formula & space group & system & method & remark & result \\
\hline
GeSi11 & Cm & neutral vacant silicon site (site 9 of 11), 36-atom host supercell & DFT-LDA & doubtful & total spin magnetic moment of the cell 0.500 Bohr magnetons; maximum site-projected spin moment 0.081 Bohr magnetons \\
Mg2CdZnO4 & P3m1 & neutral Cd vacancy, 32-atom cell & r2SCAN meta-GGA & - & total spin magnetic moment of the cell 2 Bohr magnetons; maximum site-projected spin moment 0.468 Bohr magnetons \\
InGa3Se2S2 & P3m1 & antimony-on-selenium substitution (site 1 of 2), sublattice concentration 1/8 & HSE06 hybrid DFT & doubtful & total spin magnetic moment of the cell 0.500 Bohr magnetons; maximum site-projected spin moment 0.144 Bohr magnetons \\
InGa5P6 & P1 & neutral vacant gallium site (site 4 of 5), 24-atom host supercell & DFT (PBEsol) & doubtful & total spin magnetic moment of the cell 0.222 Bohr magnetons; maximum site-projected spin moment 0.040 Bohr magnetons \\
cubic perovskite CsCdF3 & - & oxygen-on-fluorine substitution, 16.7% O doping & DFT (PBEsol) & - & total spin magnetic moment of the cell 1 Bohr magnetons; maximum site-projected spin moment 0.771 Bohr magnetons \\
TaFe2 & Fd-3m & neutral tantalum on the iron site, 24-atom host supercell & DFT (PBEsol) & doubtful & total spin magnetic moment of the cell 12.66 Bohr magnetons \\
Sr2CaF6 & P-3m1 & neutral vacant calcium site, 36-atom host supercell & DFT (PBE) & - & total spin magnetic moment of the cell 2 Bohr magnetons; maximum site-projected spin moment 0.195 Bohr magnetons \\
In2GaN3 & P3m1 & neutral Ga interstitial, 36-atom cell & DFT-LDA & doubtful: the moment doesn't fit the electron count, so bands are partly filled on this k-mesh & total spin magnetic moment of the cell 0.671 Bohr magnetons; maximum site-projected spin moment 0.153 Bohr magnetons \\
SnHf2SiO8 & Imm2 & neutral Hf vacancy (site 1 of 2), 24-atom cell & DFT (PBEsol) & doubtful: the moment doesn't fit the electron count, so bands are partly filled on this k-mesh & total spin magnetic moment of the cell 2.563 Bohr magnetons; maximum site-projected spin moment 0.432 Bohr magnetons \\
WMo3S6Se2 & P3m1 & bromine-on-selenium substitution (next to 3 W), sublattice concentration 1/6 & PBE+D3(BJ) & doubtful & total spin magnetic moment of the cell 0.097 Bohr magnetons; maximum site-projected spin moment 0.015 Bohr magnetons \\
CdMgCl4 & I-4 & gold-on-cadmium substitution, sublattice concentration 1/5 & DFT (PBEsol) & - & total spin magnetic moment of the cell 1 Bohr magnetons; maximum site-projected spin moment 0.415 Bohr magnetons \\
HfZrS2Se2 & P3m1 & bromine-on-selenium substitution (next to 3 Hf), sublattice concentration 1/8 & vdW-DF-cx & doubtful & total spin magnetic moment of the cell 0.002 Bohr magnetons; maximum site-projected spin moment 0.000 Bohr magnetons \\